RhCu$_{5}$ (P4/mmm, No. 123), (101) surface, 10.0 Å film / BLYP (remark: doubtful: it includes the strain energy of another functional's geometry) / surface energy γ: 1.3 J m-2